{"compound": "AlGa2Ti2", "space_group": "P4/m, tetragonal", "method": "r2SCAN", "minimum Ti–Al interatomic distance [Å]": 2.66, "dNN(Ga–Ga) [Å]": 2.67, "minimum Ga–Al interatomic distance [Å]": 2.73}
{"compound": "Co4RhIr", "space_group": "Immm", "method": "r2SCAN", "m(Co) [Bohr magnetons]": 2.10, "m(Rh) [Bohr magnetons]": 0.85, "m(Ir) [Bohr magnetons]": 0.78}
{"compound": "Rh6FeMn", "space_group": "P4/mmm, tetragonal", "method": "r2SCAN", "net magnetization [T]": 0.058, "spin polarization P at the Fermi energy [%]": -22}
{"compound": "Zn2Pd2ScLa", "space_group": "P-3m1, trigonal", "method": "r2SCAN", "principal component of the electric field gradient at the zinc site [×10²¹ V/m²]": 6.41, "zinc electric field gradient (EFG) asymmetry parameter": 0.00, "magnitude of CQ(Zn) [MHz]": 18.9, "highest Zn NQR frequency [MHz]": 5.68}
{"compound": "Ga2Mn6CN", "space_group": "Fm-3m, cubic", "method": "r2SCAN", "principal component of the electric field gradient at the manganese site [×10²¹ V/m²]": -9.13, "manganese electric field gradient (EFG) asymmetry parameter": 0.18, "magnitude of CQ(Mn) [MHz]": 72.9, "highest Mn NQR frequency [MHz]": 21.7, "principal component of the electric field gradient at the gallium site [×10²¹ V/m²]": 1.96, "gallium electric field gradient (EFG) asymmetry parameter": 0.00}
{"compound": "GaCuLa4", "space_group": "P21/m, monoclinic", "method": "r2SCAN", "ρ × λ (worst axis) [×10⁻¹⁶ Ω m²]": 26.6}
{"compound": "NiZrBC", "space_group": "P4/nmm, tetragonal", "method": "r2SCAN", "⟨V_Bader⟩(Zr) [Å^3]": 11.7, "⟨V_Bader⟩(Ni) [Å^3]": 11.1, "⟨V_Bader⟩(B) [Å^3]": 6.4, "⟨V_Bader⟩(C) [Å^3]": 13.5}
{"compound": "CdYbGe", "space_group": "P-62m, hexagonal", "method": "r2SCAN", "principal component of the electric field gradient at the cadmium site [×10²¹ V/m²]": -3.75, "cadmium electric field gradient (EFG) asymmetry parameter": 0.28}
{"compound": "Nb5Ru6Pt", "space_group": "Immm", "method": "r2SCAN", "atomic volume [Å^3/atom]": 15.6}
{"compound": "SrYBr5", "space_group": "P21/m", "method": "r2SCAN+rVV10", "valence-band density-of-states effective mass [m0]": 5.0, "hole effective density of states (Nv) at 300 K [per cm³]": 2.8e+20, "valence-band separation Ev1 − Ev2 [eV]": 0.16}
{"compound": "Cu2SrSb2", "space_group": "P4/nmm, tetragonal", "method": "r2SCAN", "ρ × λ (worst axis) [×10⁻¹⁶ Ω m²]": 52.4}
{"compound": "Sc6MgTe2", "space_group": "P-62m", "method": "r2SCAN", "reflectivity at 450 nm [%]": 42, "reflectivity at 550 nm [%]": 42, "reflectivity at 633 nm [%]": 49, "reflectivity at 650 nm [%]": 51}
{"compound": "BaAs2F8", "space_group": "C2/m, monoclinic", "method": "HSE06", "calculated smallest valence-to-conduction band separation at the same k-point [eV]": 6.10, "calculated band-gap energy (incl. SOC) [eV]": 6.09}
{"compound": "Fr3TeF8", "space_group": "I-42m, tetragonal", "method": "r2SCAN", "principal component of the electric field gradient at the tellurium site [×10²¹ V/m²]": -2.87, "tellurium electric field gradient (EFG) asymmetry parameter": 0.00}
{"compound": "CuIrY2C", "space_group": "P4/mmm, tetragonal", "method": "r2SCAN", "⟨V_Bader⟩(Y) [Å^3]": 15.5, "⟨V_Bader⟩(Ir) [Å^3]": 26.0, "⟨V_Bader⟩(Cu) [Å^3]": 25.2, "⟨V_Bader⟩(C) [Å^3]": 11.5}
{"compound": "sanguite (potassium copper trichloride)", "method": "r2SCAN+rVV10", "elastic modulus c46 [GPa]": 0.4}
{"compound": "SrBi2FeO6", "space_group": "R3", "method": "r2SCAN+U", "net spin moment [Bohr magnetons per atom]": 0.40}
{"compound": "Hf3Rh4Ge2Si2", "space_group": "Immm", "method": "r2SCAN", "unscreened Drude plasma energy [eV]": 3.22, "lowest principal unscreened plasma frequency [eV]": 2.39, "ħω of the lowest plasmon [eV]": 19.62, "solar absorptance of an opaque sample [%]": 48, "visible light transmittance of a 10 nm film [%]": 21, "width of the hyperbolic region [eV]": 0.00}
{"compound": "ScLi2Br5", "space_group": "Cm, monoclinic", "method": "r2SCAN+rVV10", "calculated VBM–CBM gap [eV]": 3.66}
{"compound": "Zn3Pd4", "space_group": "R-3, rhombohedral", "method": "r2SCAN", "remark": "elastically unstable", "elastic modulus c15 [GPa]": 46.6}
{"compound": "C12H9FOS2", "space_group": "P21, monoclinic", "method": "r2SCAN+rVV10", "electron effective mass at 2° from the a axis [m0]": 2.3, "me*[010] [m0]": 15, "electron effective mass at 2° from the normal to the ab plane [m0]": 24}
{"compound": "Na4ZnP6O18·6H2O", "space_group": "P-1, triclinic", "method": "r2SCAN", "⟨q_Bader⟩(Na) [e]": 0.90, "⟨q_Bader⟩(Zn) [e]": 1.46, "⟨q_Bader⟩(H) [e]": 0.63, "⟨q_Bader⟩(P) [e]": 3.87, "⟨q_Bader⟩(O) [e]": -1.49}
{"compound": "TiBaSi3O9", "space_group": "P-6c2, hexagonal", "method": "r2SCAN", "O 2p orbital occupancy per atom": 5.1, "band center ε_2p − E_VBM of occupied O states [eV]": -2.69}
{"compound": "anti-bixbyite magnesium phosphide", "method": "r2SCAN", "me* (DOS) [m0]": 0.54, "conduction band effective density of states Nc at 300 K [per cm³]": 9.9e+18, "energy of the next conduction band above the lowest one [eV]": 0.00, "effective mass of a hole (m*h) [m0]": 1.3, "valence-band density-of-states effective mass [m0]": 4.4, "hole effective density of states (Nv) at 300 K [per cm³]": 2.3e+20}
{"compound": "YPr2Rb3Se6", "space_group": "C2/m, monoclinic", "method": "r2SCAN+rVV10", "minimum Y–Se interatomic distance [Å]": 2.90, "minimum Pr–Se interatomic distance [Å]": 2.99, "minimum Rb–Se interatomic distance [Å]": 3.40}
{"compound": "CrIn2BiO6", "space_group": "R3, rhombohedral", "method": "r2SCAN+U", "magnitude of CQ(Cr) [MHz]": 0.359, "highest Cr NQR frequency [MHz]": 0.179}
{"compound": "PdNiLa2Ge4", "space_group": "Amm2, orthorhombic", "method": "r2SCAN", "ε2^inter(0.5 eV)": 44, "ε2^inter(0.75 eV)": 32, "ε2^inter(1 eV)": 22, "ε2^inter(1.25 eV)": 19, "ε2^inter(1.5 eV)": 19, "ε2^inter(2 eV)": 15}
{"compound": "chromium niobate", "space_group": "Pbcn, orthorhombic", "method": "r2SCAN+U", "E above hull [meV/atom]": 0.0, "theoretical density [g/cm³]": 5.37}
{"compound": "RuBiY2O8", "space_group": "Cmmm, orthorhombic", "method": "r2SCAN shifted to the HSE06 gap", "refractive index along the a axis at 589 nm": 2.76, "refractive index nb at 589 nm": 2.29, "refractive index for 589 nm light polarised parallel to the c-axis": 3.36}
{"compound": "Sc6PtS4", "space_group": "Cmcm, orthorhombic", "method": "r2SCAN", "optical dielectric constant (real part, 633 nm)": -4.5, "imaginary permittivity ε″ at 633 nm": 10}
{"compound": "InAu4La", "space_group": "F-43m, cubic", "method": "r2SCAN", "ε2^inter(3 eV)": 12, "ε2^inter(5 eV)": 5.3}
{"compound": "RhLaCN", "space_group": "P4/nmm, tetragonal", "method": "r2SCAN", "DOS at the Fermi level [per eV per atom]": 0.30}